Simulation summary

| Compound | Symmetry | System | Functional | Remark | Result |
|---|---|---|---|---|---|
| beta-gallia | - | pair made of a vacant Ga site and interstitial H, charge -1, at a 4-fold site of Ga, Cs symmetry | DFT-r2SCAN | - | d(H–O) at the defect 0.975 Å; H···A distance (A = nearest acceptor faced by the defect H, here O) 2.164 Å; total spin magnetic moment 1 μ_B |
| a free-standing (111) film of 5 cation layers cut from polar orthorhombic (Pca21) ZrO2 | - | polar axis c, with 6 H2O taken up on each face per 46 Å² cell | LDA on r2SCAN+rVV10 geometries | not checked against measurements; some molecules are loosely bound and turn easily; sensitive to the arrangement of H | vacuum level on the side the polarization points toward minus that on the opposite side -2.59 eV |
| surplus Cu atom in BPSG with three B and two P atoms per 14 Si atoms | - | charge 0, mean over cells | DD-PBE0 on r2SCAN geometries | not checked against measurements; the glass is a bond-switching model | barrier to diffuse 10 Å from its lowest-energy site 1.37 eV |
| lanthanum- and vanadium-doped TiO2 anatase (1 La and 1 V in place of titanium in 8 formula units) | - | lowest arrangement found, stress-free | r2SCAN+rVV10 | this method missed its lab check; the rutile cell is partly reconstructed; these methods wrongly put other TiO2 phases below rutile | total energy with respect to the rutile phase -36.8 meV per formula unit |
| otherwise clean Si(001)-2×1 | - | reaction Ga(C2H5)2* → GaC2H5* + H* + C2H4(g) (β-hydride elimination; the group's β H atom goes to a surface Si atom that is three or more bonds from its site) at the two atoms of one dimer (Si-Ga(C2H5)2 and Si-H), 2.36 nm² cell | r2SCAN+rVV10 | not checked against measurements; the initial surface has a lower form; the surface rearranged as it relaxed | overall reaction energy, products separated -0.05 eV; surface reaction energy excluding product desorption -0.50 eV |
| bilayer of GaSe-type Ga2SSe (Se-Ga-Ga-S from the bottom) on H-MoTe2 in AbA CbbC stacking | - | sites lettered from the bottom, anions in capitals, strained to a common lattice | rev-vdW-DF2 | not checked against measurements; sensitive to the choice of valence shells | energy relative to AbA BaaB stacking 16.03 meV per unit cell; interlayer spacing d (between the facing atomic planes) 3.405 Å |
| zinc-blende BP | F-43m | Si on P's site, charge -1 | DFT-r2SCAN | - | off-center displacement of Si 0.00 Å |
| fcc gold | - | substitutional Zn | RPBE | the same calculation in PBEsol missed its lab check | relaxation volume ΔV_rel -3.0 Å^3; biaxial strain coefficient of the formation energy, (111) plane, tensile strain positive 13 meV/%; formation energy change per unit tensile strain under [100] uniaxial stress 2 meV/% |
| Al(C2H5)(hfac) adsorbed on Al-terminated θ-CuAl2(001) | - | hfac: hexafluoroacetylacetonate | r2SCAN+rVV10//rev-vdW-DF2 | the same calculation in rev-vdW-DF2 missed its lab check | E_form (ref. Al(s), CH4(g), H2O(g), HF(g), H2(g)) 7.69 eV |
| dried a-SiO2 substrate with strained Si exposed at the surface and free OH at 1.4 groups/nm² | - | reaction [C2H6N]* + MoCl5 → Cl* + [C2H6N]MoCl4 at a full inhibitor layer of (dimethylamino)trimethylsilane (bound by SiMe3(NMe2) → SiC3H9* + C2H6N*; 0.7 per nm²), 1.45 nm² cell, gas at 10 Pa | transition-state theory on r2SCAN+rVV10 | not checked against measurements; one patch of a glass that a learned potential made; the slab has a lower form; with estimated vibrations | Arrhenius activation energy for reaction from the adsorbed state (400 °C) 1.47 eV; base-10 logarithm of the Arrhenius A factor for reaction from the adsorbed precursor state in s⁻¹ at 400 °C 11.6; log10 of the rate constant from the adsorbed state in s⁻¹ at 400 °C 0.6; log10 of the rate constant of the reverse reaction in s⁻¹ at 400 °C 1.6; log10 of the reaction probability at 400 °C -10.4 |
| In-Ga-Zn oxide (amorphous, 1:3:2 metal atomic ratio) | - | O atom (neighbours Ga at 1.83 Å (which has 3 O), Ga at 1.83 Å (4 O), In at 2.19 Å (5 O); 3.41 Å from the defect) at an O vacancy holding one H (charge 0; as H on metal; the missing O was bonded to 1 In and 2 Ga; nearest metals Ga at 1.6 Å, Ga at 1.9 Å, In at 2.5 Å, Zn at 3.3 Å and In at 3.5 Å) | LAK on r2SCAN geometries | not checked against measurements; a learned potential made the glass; it may ionize in a larger cell; this form is never the stable one in HSE06 | A_iso(¹⁷O) -48.7 MHz; smallest-magnitude principal value of the ¹⁷O hyperfine tensor -38.2 MHz; intermediate-magnitude principal value of the ¹⁷O hyperfine tensor -38.5 MHz; largest-magnitude ¹⁷O A-tensor principal component -69.4 MHz |
| adsorbed cyclo-CH(CH2CH3)CH2CH2CH2CH2 on the (10-11) surface of ruthenium | - | - | RPBE//rev-vdW-DF2 | the same calculation in rev-vdW-DF2 missed its lab check | adsorbate binding energy (negative = attractive) 0.31 eV; energy of formation from CH4(g) and H2(g) 5.97 eV |
| clean C54-TiSi2(001) | - | tetrakis(dimethylamido)hafnium adsorbed on a full inhibitor layer of butanal (bound by butanal → C4H7O* + H*; 3.8 per nm²), 1.57 nm² cell | optB88-vdW//r2SCAN+rVV10 | not checked against measurements; the inhibitors move aside, over an unknown barrier; the slab has a lower form | energy of molecular adsorption, with negative values meaning bound -1.30 eV |
| platinum (111) surface, bare before adsorption, with 7.5 × 10¹⁴ H atoms/cm² adsorbed | - | removal of one surface atom as PtH(g), 0.80 nm² cell | RPBE//r2SCAN+rVV10 | not checked against measurements; an upper bound; r2SCAN+rVV10's magnetism here may be an artefact | lowest-energy removal cost among the sites examined, any ligands taken off the surface 4.66 eV |
| the reaction Al(CH3)* → Al* + CH3* on Ni(111) | - | - | optB88-vdW//rev-vdW-DF2 | the same calculation in rev-vdW-DF2 missed its lab check | activation energy (Ea) relative to the adsorbed reactant state 1.28 eV |
| In-doped layered hexagonal AlN (8.33% of cation sites, layers held flat) | - | clamped to the wurtzite phase's (0001) plane at -3% biaxial strain, one quasi-random Al44In4N48 cell | HSE06 on r2SCAN+rVV10 geometries | this method missed its lab check | calculated band gap Eg (counting any defect levels) 4.04 eV |